Relaxed structures from a DFT study of B on N's site in InAl7N8 (Cm)

They can include metastable forms and reference structures, such as a clean host or a free molecule. Learned potentials proposed many of the starting structures, and made any amorphous part.

A periodic cell (Al56BIn8N63, charge +6), relaxed in r2SCAN with forces of up to 0.15 eV/Å left:
128
Lattice="-10.1702 -6.3149 -0.003 10.1702 -6.3149 0.003 0.0301 -6.3149 10.9582" pbc="T T T"
N 2.024 -9.486 0.004
N -7.889 -6.366 0.047
Al -5.889 -6.297 0.024
Al 5.062 -6.346 0.019
N -2.89 -3.138 0.01
N -2.919 -9.553 0.052
Al -2.604 -11.205 0.92
Al -8.363 -7.97 0.929
Al 2.587 -4.777 0.948
Al 2.538 -10.957 1.036
N -0.696 -10.83 1.013
N -0.374 -8.026 0.997
Al 2.597 -7.887 0.952
Al 7.716 -7.872 0.952
N 4.471 -7.794 1.018
N 4.468 -4.841 1.01
N -0.612 -4.637 1.024
N -0.332 -1.657 0.992
N -5.757 -4.811 1.05
N -5.209 -7.664 1.155
Al -2.377 -4.393 1.199
Al -1.874 -8.852 1.399
B -4.038 -7.695 1.818
N -3.007 -7.877 2.649
N 7.081 -7.888 2.743
N -3.169 -11.06 2.753
Al 5.061 -11.055 2.788
Al -0.033 -11 2.76
N 1.852 -10.967 2.782
N -8.086 -7.932 2.798
Al 0.151 -7.852 2.783
N 2.003 -7.914 2.781
Al 5.118 -7.877 2.75
N -3.176 -4.779 2.787
N 1.933 -4.778 2.751
Al 5.064 -4.758 2.762
Al 0.057 -4.744 2.776
Al -0.02 -14.218 2.856
Al -6.099 -7.88 2.869
N -0.813 -9.399 3.409
N 4.435 -6.321 3.526
N -0.687 -3.175 3.512
N -5.915 -6.23 3.57
Al -2.485 -12.64 3.674
N -0.546 -12.609 3.664
N -5.735 -9.5 3.679
N 4.561 -9.462 3.675
Al 7.582 -9.454 3.72
Al 2.649 -9.44 3.681
Al -2.395 -6.264 3.696
N -0.522 -6.314 3.661
Al 2.56 -6.345 3.677
Al 2.379 -12.471 3.765
Al -7.648 -9.657 3.757
Al -2.657 -9.565 3.784
In 0.025 -9.464 5.429
N -2.945 -12.639 5.494
N -8.071 -9.494 5.532
Al -5.147 -9.473 5.544
N -3.196 -9.465 5.528
N 2.127 -9.49 5.476
Al 5.082 -9.484 5.534
N 7.034 -9.498 5.516
In 10.167 -9.486 5.518
In -5.065 -6.325 5.485
N -2.959 -6.335 5.455
Al 0.031 -6.325 5.525
N 1.969 -6.33 5.508
In 5.103 -6.327 5.498
Al -0.031 -12.621 5.555
N 1.894 -12.623 5.554
Al -2.53 -14.255 6.398
Al -7.605 -11.076 6.45
Al 7.646 -11.077 6.446
Al -2.541 -11.031 6.399
Al -2.517 -7.888 6.431
Al 2.575 -7.917 6.424
Al 2.556 -14.208 6.45
N -0.663 -14.095 6.505
N -0.671 -11.131 6.472
Al 2.575 -11.05 6.457
N -5.732 -10.953 6.508
N 4.45 -10.944 6.505
N -5.745 -8.002 6.493
N 4.451 -8.02 6.508
N -0.644 -7.795 6.461
N -0.653 -4.876 6.478
N -3.16 -14.262 8.248
Al 0.065 -14.22 8.216
N -8.247 -11.078 8.249
Al 0.053 -11.051 8.191
N 1.942 -11.079 8.248
Al -5.087 -11.049 8.241
N -3.168 -11.046 8.237
Al 5.112 -11.046 8.237
Al -5.062 -7.912 8.225
N -3.144 -7.93 8.225
Al 0.011 -7.904 8.197
N 1.914 -7.914 8.23
Al 5.09 -7.924 8.24
Al 0.017 -4.753 8.193
N 1.952 -14.206 8.254
N 7.029 -11.036 8.258
Al -2.43 -12.653 8.692
Al -7.611 -12.663 9.018
N -0.648 -12.631 8.975
N -5.72 -9.485 9.007
N 4.412 -9.466 9.031
N -0.667 -6.327 8.969
N -0.516 -15.794 9.13
Al 2.571 -15.798 9.107
N -5.68 -12.654 9.145
Al 7.597 -12.652 9.088
Al 2.643 -12.641 9.128
N 4.562 -12.635 9.146
Al -2.459 -9.475 9.099
N -0.558 -9.492 9.108
Al 2.525 -9.496 9.113
Al -2.427 -15.813 9.153
In 0.016 -18.787 10.88
Al 0.192 -15.773 10.885
In 0.06 -12.628 10.921
Al 0.012 -9.558 10.89
In 5.173 -9.515 10.926
N 7.093 -12.71 10.954
N 2.169 -12.641 10.957
In -5.01 -9.469 10.955
N 1.951 -9.546 10.955

A periodic cell (Al28BIn4N31, charge +6), relaxed in r2SCAN with forces of up to 0.28 eV/Å left:
64
Lattice="-5.0701 6.3149 5.4776 5.0701 6.3149 -5.4776 -5.1002 6.3149 -5.4806" pbc="T T T"
Al 0.13 11.162 -8.047
N -0.793 9.601 -7.563
Al -2.373 12.594 -7.284
N -0.507 12.737 -7.275
Al 2.529 9.391 -7.24
Al -2.719 9.496 -7.239
N -2.869 6.332 -5.47
Al -0.794 6.44 -5.455
N 2.02 9.508 -5.453
N -3.251 9.562 -5.467
In -0.098 9.572 -5.514
In -5.068 12.699 -5.495
N -2.958 12.714 -5.523
N -3.134 15.8 -5.508
Al -2.564 11.105 -4.587
Al -2.482 14.297 -4.609
N -0.851 7.966 -4.508
Al -2.685 8.055 -4.473
N -5.782 11.039 -4.459
N -0.701 11.271 -4.481
N -5.779 14.446 -4.476
N -5.245 17.288 -4.465
N -5.759 8.12 -4.407
Al 2.601 8.175 -4.385
N 0.049 5.235 -4.298
B 1.252 5.694 -3.546
N 1.641 7.148 -3.21
N 2.128 4.772 -2.821
Al -0.155 7.869 -2.826
N -3.177 11.081 -2.752
Al 0.007 11.094 -2.776
N -3.207 14.275 -2.776
N -2.96 4.763 -2.685
Al -0.857 4.816 -2.668
N -3.22 8.035 -2.682
Al -5.08 11.15 -2.738
Al -5.123 14.282 -2.742
Al -5.075 8.045 -2.643
Al -2.473 12.675 -2.282
N -0.675 12.697 -1.994
N -0.842 6.446 -1.885
N -0.501 9.495 -1.911
N -5.733 9.615 -1.86
Al -7.648 12.74 -1.932
N -0.653 3.192 -1.789
Al -2.434 9.555 -1.829
N -5.727 12.717 -1.836
Al -2.683 6.508 -1.744
Al -7.491 9.922 -1.629
Al 0.082 9.387 -0.15
In -0.094 0.16 -0.036
Al -0.054 3.291 0.035
N -3.208 6.342 0.043
N -2.77 9.503 0.018
Al -5.112 6.437 0.078
In -4.855 9.687 0.101
Al -2.544 4.817 0.923
Al -2.551 7.838 0.909
Al -8.351 11.06 0.936
N -5.699 7.969 0.989
Al -1.808 10.247 1.409
N -3.167 4.822 2.734
Al -5.079 8.001 2.725
N -3.186 7.973 2.729

A periodic cell (Al28BIn4N31, charge +5, atomic moments summing to 0.3 μB), relaxed in r2SCAN with forces of up to 0.31 eV/Å left:
64
Lattice="-5.0701 6.3149 5.4776 5.0701 6.3149 -5.4776 -5.1002 6.3149 -5.4806" pbc="T T T"
Al 0.152 11.123 -8.078
N -0.804 9.552 -7.602
Al -2.59 15.798 -7.386
Al 2.526 9.323 -7.271
Al -2.455 12.678 -7.345
N -0.546 12.667 -7.319
Al -2.705 9.41 -7.224
N -3.094 15.707 -5.564
Al -0.784 6.354 -5.498
N -3.227 9.498 -5.461
In -0.079 9.489 -5.531
N 2.026 9.462 -5.506
N -2.988 12.626 -5.545
Al -0.073 12.641 -5.446
Al -2.576 11.067 -4.557
Al -2.51 14.193 -4.605
N -0.769 7.85 -4.489
N -5.739 8.048 -4.475
Al -2.641 7.977 -4.471
Al 2.575 8.017 -4.493
N -5.79 10.988 -4.501
N -0.713 11.171 -4.517
N -5.842 14.448 -4.497
N -5.195 17.21 -4.487
B 1.192 4.93 -3.877
N 2.141 4.739 -2.916
Al -0.036 7.887 -2.79
N 1.889 7.852 -2.771
Al -5.119 11.069 -2.76
Al -0.021 11.051 -2.799
Al -5.132 14.217 -2.766
N -3.231 14.216 -2.801
N -2.94 4.719 -2.721
Al -0.909 4.773 -2.656
Al -5.098 7.971 -2.724
N -3.224 7.992 -2.69
N -3.206 11.058 -2.73
N -5.795 9.526 -1.976
Al -2.562 12.641 -2.041
N -0.702 12.637 -2.03
N -0.799 6.423 -1.937
N -0.571 9.484 -1.89
Al -7.669 12.605 -1.943
N -5.741 12.657 -1.874
N -0.642 3.142 -1.822
Al -2.658 6.479 -1.773
Al -2.477 9.535 -1.809
Al 0.137 9.341 -0.188
In -5.016 9.463 -0.078
In -0.122 12.703 -0.071
Al -0.051 3.219 0.015
N -3.219 6.277 0.002
In 0.006 6.343 -0.025
N -7.902 12.591 0.001
N -2.879 9.48 0.066
Al -2.565 4.733 0.91
Al -2.631 7.772 0.904
Al -8.302 10.972 0.867
N -5.721 7.833 0.979
N -5.157 11.306 1.104
Al -1.687 10.045 1.414
N -3.198 4.736 2.705
Al -5.101 7.917 2.713
N -3.197 7.901 2.736

A periodic cell (Al56BIn8N63, charge +5, atomic moments summing to 0.3 μB), relaxed in r2SCAN with forces of up to 0.13 eV/Å left:
128
Lattice="-10.1702 -6.3149 -0.003 10.1702 -6.3149 0.003 0.0301 -6.3149 10.9582" pbc="T T T"
N -2.926 -9.572 0.035
N -7.887 -6.371 0.04
N 7.063 -6.402 0.004
Al -5.853 -6.281 0.012
Al 5.065 -6.346 0.021
N -2.894 -3.152 0.007
Al -2.588 -11.206 0.927
Al -8.341 -7.976 0.92
Al 2.58 -7.892 0.949
Al 2.572 -4.781 0.945
Al 2.53 -10.968 1.029
N -0.685 -10.85 1.004
N -0.364 -8.038 0.994
Al 7.705 -7.91 0.956
N 4.465 -7.791 1.016
N 4.456 -4.842 1.008
Al -2.473 -4.629 1.034
N -0.639 -4.639 1.02
N -0.338 -1.662 0.996
N -5.231 -7.661 1.142
N -5.773 -4.8 1.051
Al -1.93 -8.76 1.336
B -4.006 -7.573 1.733
N -3.035 -7.862 2.631
N 7.069 -7.885 2.741
N 1.916 -4.777 2.749
N -3.178 -11.07 2.75
Al 5.067 -11.054 2.782
Al -0.04 -10.999 2.754
N 1.848 -10.975 2.78
N -8.082 -7.932 2.79
Al 0.138 -7.861 2.784
N 1.993 -7.919 2.783
Al 5.115 -7.878 2.753
N -3.177 -4.776 2.765
Al 5.059 -4.764 2.76
Al 0.027 -4.739 2.757
Al -0.024 -14.219 2.855
Al -6.063 -7.887 2.858
N -0.817 -9.402 3.412
N 4.422 -6.323 3.526
N -0.681 -3.171 3.517
N -5.91 -6.235 3.564
Al -2.489 -12.647 3.671
N -0.548 -12.608 3.662
Al -7.656 -9.65 3.747
N -5.737 -9.507 3.68
N 4.555 -9.464 3.674
Al 7.585 -9.47 3.68
Al 2.645 -9.447 3.68
Al -2.41 -6.255 3.68
N -0.534 -6.317 3.656
Al 2.545 -6.344 3.671
Al 2.384 -12.483 3.755
Al -2.663 -9.566 3.765
In 0.016 -9.468 5.423
N -2.961 -6.335 5.449
N -2.949 -12.639 5.486
N 1.897 -12.625 5.548
N -8.076 -9.495 5.526
Al -5.144 -9.477 5.542
N -3.193 -9.474 5.521
N 2.12 -9.487 5.474
Al 5.092 -9.479 5.528
N 7.042 -9.487 5.507
In 10.158 -9.484 5.514
In -5.066 -6.322 5.481
Al 0.023 -6.327 5.517
N 1.963 -6.331 5.506
In 5.104 -6.329 5.493
Al -0.033 -12.624 5.551
Al -2.527 -14.231 6.422
Al 2.548 -14.212 6.447
Al -7.61 -11.076 6.445
Al -2.54 -11.054 6.419
Al 7.641 -11.07 6.434
Al 2.571 -11.048 6.449
Al -2.524 -7.893 6.425
Al 2.572 -7.917 6.422
N -0.658 -14.097 6.502
N -0.668 -11.134 6.466
N -5.739 -10.955 6.501
N 4.448 -10.94 6.5
N -5.75 -8.002 6.487
N 4.448 -8.021 6.506
N -0.65 -7.798 6.457
N -0.657 -4.878 6.473
Al 0.046 -14.21 8.218
N -8.255 -11.08 8.245
Al 0.034 -11.062 8.193
N 1.934 -11.08 8.24
Al -5.084 -11.043 8.234
N -3.173 -11.044 8.235
Al 5.104 -11.045 8.235
Al -5.07 -7.915 8.222
N -3.153 -7.925 8.22
Al 0.002 -7.908 8.194
N 1.907 -7.916 8.227
Al 5.092 -7.921 8.239
Al 0.009 -4.755 8.189
N -3.161 -14.245 8.266
N 1.942 -14.205 8.251
N 7.021 -11.04 8.25
Al -2.501 -12.634 8.914
Al -7.616 -12.664 9.019
N -0.667 -12.633 8.969
N -5.734 -9.484 9.003
N 4.404 -9.465 9.031
N -0.673 -6.33 8.962
Al -2.437 -15.811 9.14
N -0.526 -15.799 9.125
Al 2.559 -15.798 9.102
Al 7.59 -12.654 9.093
N -5.691 -12.648 9.129
Al 2.631 -12.64 9.127
N 4.554 -12.636 9.146
Al -2.473 -9.477 9.101
N -0.565 -9.492 9.106
Al 2.514 -9.498 9.112
In 0.009 -18.809 10.875
Al 0.183 -15.79 10.884
In 0.049 -12.62 10.916
Al -0.017 -9.562 10.902
In -5.005 -9.473 10.946
In 5.167 -9.507 10.932
N 2.045 -15.808 10.956
N 2.163 -12.646 10.955
N 1.94 -9.551 10.951

A periodic cell (Al56BIn8N63, charge +5, atomic moments summing to 0.3 μB), relaxed in r2SCAN with forces of up to 0.23 eV/Å left:
128
Lattice="-10.1702 -6.3149 -0.003 10.1702 -6.3149 0.003 0.0301 -6.3149 10.9582" pbc="T T T"
Al 0.001 -9.462 0.004
N -2.965 -9.445 0.026
N 1.919 -9.439 0.011
N -7.941 -6.316 -0.002
Al -5.902 -6.316 0.004
Al 5.079 -6.316 0.019
N 7.037 -6.317 0.033
N -2.965 -3.187 0.027
Al 0.001 -3.169 0.004
N 1.919 -3.195 0.011
Al -2.523 -11.065 0.939
Al 2.583 -7.878 0.946
Al 7.648 -7.882 0.943
Al 2.583 -4.755 0.945
Al 2.45 -10.96 0.972
N -0.635 -10.93 0.989
Al -7.721 -7.988 0.967
Al -2.408 -8.007 1.001
N -0.6 -7.997 1.034
N -5.837 -7.851 0.995
N 4.461 -7.785 1.007
N -5.837 -4.781 0.998
N 4.461 -4.848 1.007
Al -2.407 -4.626 1.001
N -0.6 -4.634 1.033
N -0.635 -1.702 0.991
Al -0.061 -10.965 2.737
Al 4.9 -10.896 2.701
Al -5.278 -8.053 2.698
Al 5.093 -7.844 2.744
N -3.233 -7.626 2.695
N -3.234 -5.016 2.689
Al 5.094 -4.789 2.744
Al -0.059 -1.666 2.738
N -3.143 -11.055 2.763
N 1.879 -11.002 2.783
N -8.289 -7.945 2.78
Al 0.085 -7.91 2.763
N 1.959 -7.912 2.76
N 7.027 -7.89 2.766
B -3.95 -6.321 2.822
Al 0.085 -4.722 2.763
N 1.958 -4.721 2.76
N -5.292 -6.318 3.354
N -0.749 -9.412 3.523
N 4.409 -6.316 3.527
N -0.748 -3.219 3.523
Al -2.456 -12.628 3.658
N -0.467 -12.631 3.664
Al 1.925 -12.631 3.687
Al -7.583 -9.514 3.685
N -5.657 -9.526 3.682
Al -2.593 -9.543 3.736
Al 2.588 -9.435 3.687
N 4.515 -9.423 3.685
Al 7.581 -9.395 3.742
N -0.392 -6.316 3.706
Al 2.528 -6.316 3.665
Al -2.162 -6.316 3.909
In -5.052 -12.631 5.479
N -2.922 -12.631 5.476
N 1.913 -12.631 5.531
In -10.133 -9.481 5.488
N -8.032 -9.471 5.488
Al -5.097 -9.477 5.537
In 0.036 -9.466 5.49
N 2.138 -9.476 5.491
Al 5.073 -9.47 5.54
N 7.022 -9.501 5.517
N -3.149 -9.445 5.515
In -5.036 -6.317 5.489
N 2.012 -6.316 5.524
Al -0.062 -12.632 5.593
N -2.918 -6.316 5.552
Al 0.112 -6.316 5.6
Al -2.532 -14.226 6.421
Al 2.567 -14.213 6.439
Al -7.581 -11.041 6.436
Al -2.531 -11.035 6.42
Al 2.568 -11.049 6.439
Al 2.589 -7.906 6.439
N -0.664 -14.121 6.507
N -0.663 -11.142 6.507
N 4.447 -10.955 6.467
Al 7.679 -11.049 6.492
N -5.707 -10.941 6.494
N -5.724 -7.992 6.464
N 4.463 -8.006 6.496
Al -2.491 -7.897 6.49
N -0.622 -7.78 6.497
N -0.623 -4.852 6.497
N -3.174 -14.229 8.242
Al 0.037 -14.212 8.232
N 1.934 -14.186 8.234
N 1.934 -11.076 8.233
Al 10.177 -11.057 8.244
N -8.258 -11.047 8.226
Al -5.095 -11.036 8.237
N -3.173 -11.033 8.241
Al 0.037 -11.05 8.231
Al 5.1 -11.044 8.228
Al -5.07 -7.903 8.225
Al 0.007 -7.891 8.241
N 1.912 -7.901 8.229
Al 5.075 -7.912 8.239
N 7.019 -11.025 8.27
N -3.151 -7.922 8.268
Al -2.491 -12.631 8.875
Al -7.638 -12.631 9.015
N -0.666 -12.631 8.99
N -5.778 -9.468 8.975
N 4.393 -9.48 8.978
N -0.664 -6.316 9.009
Al -2.463 -15.783 9.134
N -0.558 -15.778 9.147
Al 2.508 -15.775 9.116
N -5.7 -12.631 9.113
Al 2.631 -12.631 9.121
N 4.547 -12.631 9.135
Al 7.607 -12.631 9.142
Al -2.463 -9.479 9.134
N -0.558 -9.485 9.148
Al 2.508 -9.488 9.116
In -10.107 -12.631 10.943
In 0.08 -12.631 10.932
In -5.048 -9.458 10.906
In 5.121 -9.49 10.908
N 2.172 -12.632 10.957

A periodic cell (Al28BIn4N31, charge +2, atomic moments summing to 0.9 μB), relaxed in r2SCAN with forces of up to 0.30 eV/Å left:
64
Lattice="-5.0701 6.3149 5.4776 5.0701 6.3149 -5.4776 -5.1002 6.3149 -5.4806" pbc="T T T"
Al -0.012 11.032 -8.205
N -0.757 9.49 -7.467
Al -2.624 9.482 -7.32
N -0.537 12.629 -7.275
Al -2.625 15.776 -7.32
Al -2.369 12.629 -7.101
N 2.119 9.415 -5.48
N -3.186 9.512 -5.498
In 0.006 9.464 -5.516
N -3.185 15.747 -5.498
Al -0.593 6.314 -5.427
N -2.986 12.629 -5.402
Al 2.668 7.857 -4.618
N -0.761 7.856 -4.465
N -5.666 7.997 -4.499
Al -2.624 7.96 -4.524
N -5.753 10.938 -4.482
Al -2.533 11.038 -4.527
N -0.658 11.147 -4.494
Al -2.534 14.221 -4.527
N -5.753 14.32 -4.482
N -5.666 17.261 -4.498
B 1.708 6.315 -3.533
Al -0.004 11.037 -2.763
N -3.193 4.703 -2.709
Al -0.124 4.772 -2.737
N 1.856 4.944 -2.739
N 1.856 7.684 -2.739
Al -5.082 7.911 -2.728
N -3.193 7.926 -2.709
Al -0.124 7.858 -2.737
Al -5.108 11.027 -2.743
N -3.187 11.019 -2.736
Al -5.108 14.232 -2.743
N -3.187 14.24 -2.736
N -0.772 6.314 -1.951
N -5.827 9.453 -1.99
Al -2.537 12.629 -1.977
N -0.654 12.629 -2.023
Al -7.616 12.629 -1.912
Al -2.495 3.145 -1.839
N -0.575 3.165 -1.835
Al -2.644 6.314 -1.823
Al -2.495 9.484 -1.839
N -0.575 9.464 -1.835
N -5.689 12.629 -1.843
In -10.099 12.629 -0.074
Al -0.011 3.187 0.006
N -3.139 6.314 0.037
In 0 6.314 -0.016
Al -0.011 9.442 0.006
In -5.064 9.48 -0.039
N -2.951 9.529 -0.002
N -7.95 12.629 -0.022
Al -5.056 6.314 0.067
Al -2.518 4.716 0.933
Al -2.518 7.913 0.934
Al -2.402 11.086 0.861
N -5.728 7.796 0.984
Al -7.694 10.984 0.954
N -5.832 11.087 1.013
N -3.17 4.714 2.734
Al -5.074 7.906 2.715
N -3.17 7.915 2.734

A periodic cell (Al56BIn8N63, charge +2, atomic moments summing to 0.9 μB), relaxed in r2SCAN with forces of up to 0.11 eV/Å left:
128
Lattice="-10.1702 -6.3149 -0.003 10.1702 -6.3149 0.003 0.0301 -6.3149 10.9582" pbc="T T T"
In -5.073 -9.461 -0.002
Al -0.011 -9.466 0.013
N -2.958 -9.417 0.018
N 1.914 -9.45 0.014
In -10.144 -6.315 -0.004
N -7.971 -6.315 0.01
Al 5.067 -6.315 0.039
N 7.025 -6.315 0.037
In -5.074 -3.169 -0.002
N -2.959 -3.213 0.018
Al -0.011 -3.164 0.013
N 1.914 -3.18 0.014
Al -5.684 -6.315 0.078
Al -2.528 -11.039 0.947
Al -2.422 -7.863 0.887
Al 2.562 -7.884 0.949
Al 7.642 -7.906 0.95
Al -2.423 -4.765 0.89
Al 2.562 -4.746 0.949
Al 2.457 -10.986 0.987
N -0.645 -10.929 0.999
Al -7.713 -7.959 0.985
N -0.599 -7.992 1.009
N -5.845 -7.852 1.049
N 4.44 -7.786 1.012
N -5.846 -4.779 1.049
N 4.439 -4.844 1.012
N -0.598 -4.637 1.01
N -0.645 -1.701 1
B -3.383 -6.314 1.955
Al 4.962 -11.085 2.779
N -3.177 -11.037 2.751
Al -0.046 -11.02 2.761
N 1.861 -11.019 2.788
N -8.309 -7.925 2.785
Al -5.208 -7.861 2.776
Al 0.034 -7.902 2.758
N 1.932 -7.908 2.764
Al 5.074 -7.88 2.755
N 6.993 -7.908 2.754
Al 10.124 -7.925 2.765
N -3.234 -7.688 2.763
N -3.234 -4.941 2.764
Al 5.074 -4.75 2.755
Al 0.034 -4.727 2.759
N 1.932 -4.721 2.765
N -0.741 -9.433 3.506
N 4.392 -6.315 3.522
N -0.742 -3.197 3.508
Al -2.503 -12.63 3.641
N -5.867 -6.315 3.558
N -0.589 -12.63 3.652
Al 2.422 -12.63 3.674
Al -7.585 -9.478 3.665
N -5.657 -9.47 3.671
Al -2.609 -9.466 3.663
Al 2.585 -9.467 3.667
N 4.513 -9.475 3.673
Al 7.561 -9.478 3.667
N -0.512 -6.315 3.703
Al 2.508 -6.315 3.662
Al -2.349 -6.315 3.877
In -5.068 -12.63 5.481
N -2.956 -12.63 5.465
Al -0.024 -12.63 5.511
N 1.92 -12.63 5.517
In 5.091 -12.63 5.492
N -8.042 -9.473 5.485
Al -5.103 -9.468 5.524
In 0.02 -9.464 5.46
N 2.128 -9.472 5.487
Al 5.067 -9.476 5.527
N 7.021 -9.501 5.495
N -3.149 -9.444 5.491
N 1.974 -6.315 5.52
In 0.021 -3.166 5.461
N -2.966 -6.315 5.58
Al 0.049 -6.315 5.563
Al -2.526 -14.217 6.397
Al 2.563 -14.207 6.433
Al 2.563 -11.052 6.433
Al -7.598 -11.04 6.436
Al -2.525 -11.043 6.397
Al 2.571 -7.905 6.438
N -0.652 -14.107 6.473
N -0.652 -11.152 6.473
Al 7.654 -11.041 6.487
N -5.724 -10.938 6.5
N 4.441 -10.937 6.503
N -5.729 -8.007 6.5
N 4.445 -8.006 6.503
Al -2.516 -7.903 6.483
N -0.639 -7.783 6.496
N -0.639 -4.846 6.497
N -3.161 -14.23 8.209
Al 0.035 -14.207 8.203
N 1.938 -14.193 8.237
Al 5.095 -14.229 8.245
N -8.254 -11.059 8.237
Al 0.034 -11.053 8.203
N 1.938 -11.068 8.237
Al 10.175 -11.061 8.24
Al -5.076 -11.033 8.24
N -3.161 -11.03 8.21
Al 5.095 -11.031 8.245
Al 0.005 -7.884 8.237
N 1.916 -7.886 8.241
Al 5.094 -7.912 8.243
N 7.014 -11.021 8.279
N -3.156 -7.924 8.276
N -0.641 -12.63 8.945
Al -2.509 -12.631 8.98
N -5.772 -9.478 9.008
N 4.399 -9.467 9.011
N -0.674 -6.315 9.009
Al -2.468 -15.767 9.129
N -0.555 -15.777 9.136
Al 2.511 -15.782 9.127
Al -7.605 -12.63 9.076
N -5.668 -12.63 9.15
Al 2.628 -12.63 9.123
N 4.546 -12.63 9.146
Al 7.601 -12.63 9.146
Al -2.468 -9.492 9.129
N -0.554 -9.483 9.136
Al 2.511 -9.479 9.127
In 0.075 -12.629 10.903
N 2.17 -12.63 10.955

A periodic cell (Al28BIn4N31, charge +3, atomic moments summing to 0.5 μB), relaxed in r2SCAN with forces of up to 0.27 eV/Å left:
64
Lattice="-5.0701 6.3149 5.4776 5.0701 6.3149 -5.4776 -5.1002 6.3149 -5.4806" pbc="T T T"
Al -0.002 11.029 -8.195
N -0.759 9.49 -7.464
Al -2.614 9.441 -7.297
N -0.528 12.629 -7.277
Al -2.614 15.816 -7.298
Al -2.358 12.629 -7.112
N 2.116 9.443 -5.488
Al -5.106 9.511 -5.47
N -3.186 9.513 -5.495
In 0.003 9.472 -5.512
Al -5.106 15.747 -5.47
N -3.186 15.745 -5.495
Al -0.671 6.314 -5.43
N -2.983 12.629 -5.415
Al 2.685 7.951 -4.588
N -0.765 7.861 -4.472
N -5.656 8.004 -4.49
Al -2.627 7.968 -4.516
N -5.751 10.942 -4.478
Al -2.533 11.037 -4.536
N -0.661 11.152 -4.483
Al -2.533 14.221 -4.536
N -5.751 14.316 -4.478
N -5.656 17.254 -4.489
B 1.592 6.315 -3.548
N 1.882 4.984 -2.801
N 1.882 7.645 -2.801
Al -0.003 11.036 -2.756
N -3.187 4.703 -2.708
Al -0.147 4.766 -2.747
Al -5.072 7.915 -2.717
N -3.187 7.926 -2.708
Al -0.148 7.863 -2.747
Al -5.114 11.03 -2.737
N -3.186 11.021 -2.722
Al -5.114 14.228 -2.737
N -3.185 14.237 -2.722
Al -2.508 12.629 -2.074
N -0.762 6.314 -1.953
N -5.829 9.453 -1.986
N -0.663 12.629 -1.995
Al -7.62 12.629 -1.919
Al -2.488 3.156 -1.838
N -0.562 3.17 -1.832
Al -2.64 6.314 -1.823
Al -2.488 9.473 -1.838
N -0.563 9.459 -1.832
N -5.689 12.629 -1.837
In -10.096 12.629 -0.053
N -3.138 6.314 0.034
In 0.002 6.314 -0.014
In -5.067 9.471 -0.035
N -2.955 9.501 -0.011
N -7.937 12.629 -0.021
Al -5.056 6.314 0.069
Al -2.515 4.734 0.932
Al -2.515 7.895 0.932
Al -2.385 10.993 0.891
N -5.732 7.791 0.995
Al -7.697 10.976 0.961
N -5.835 11.083 1.006
N -3.173 4.72 2.733
Al -5.073 7.908 2.721
N -3.173 7.909 2.733
